First-principles data

Task: estimate the MACE-MPA-0+D3(BJ) (machine-learned potential) result for the (001) surface of TiO2(B) in C2/m (12.5 Å film).
Answer: surface formation energy 0.65 J/m^2
In experiments on TiO2 (rutile, P42/mnm), the mean surface energy is 2.2 J/m² (surface enthalpy).

Q: What does SevenNet-0 (machine-learned potential) give for NbMo in Cmmm?
A: The atomic volume is 17.0 Å³/atom.

Q: What does HSE06@PBE give for the (110) surface of anatase-type ZrO2 in I41/amd (7.1 Å film)?
A: The conduction band minimum below the vacuum level is 1.87 eV.
In experiments on ZrO2 (phase not stated), the electron affinity is 2.07 eV.

Task: estimate the DFT-PBEsol result for vanadium replacing Ta (3-fold site) in Ta2Nb2C3 in No. 160 (substitution level 1/8).
Answer: unit-cell parameter a 3.100 angstrom, length of lattice vector c 30.40 angstrom, average distance from the impurity site to the 3 nearest atoms 2.015 angstrom and relative change in mean atomic volume -1.029 %

Task: estimate the DFT-PBEsol result for In2AlAs2Sb(11-20) surface in No. 156 (t_film = 4.3 Å).
Answer: surface formation energy 0.42 J/m^2

Task: estimate the PBE+D3(BJ) result for a 2D sheet of ordered GaSe0.5S0.5 in No. 156 (2-layer).
Answer: cleavage energy Ecl 0.30 J/m^2

Q: What does AM05 give for N substituting for O in Li3OCl in Pm-3m (1 in 8)?
A: The total magnetization of the cell is 0.998 μB and the maximum spin magnetic moment on a single atom is 0.530 μB.

Q: What does DFT (LDA) give for Nb replacing W (Nb_W) in a sheet of WSe2 (tungsten diselenide) (6.25% Nb-doped)?
A: The work function is 5.46 eV.